Formula; Symmetry; System; Functional; n(633 nm) with SOC (for ħω < direct Eg); Birefringence at 633 nm (if below the direct band gap, with SOC)
monoclinic BiAuO2; P21/m; gap: HSE06, wavelength: 633, thickness: 500; r²SCAN with spin-orbit coupling, by independent particles and with the shift to HSE06's gap, at 633 nm; 2.90; 0.432